DFT results

compound & symmetry & functional & energy of mixing from SiGe and SnGe in the F-43m structure [meV/atom] \\
\hline
ordered Sn$_{0.125}$Si$_{0.375}$Ge$_{0.5}$ & P-43m & GGA-PBE & 40.76 \\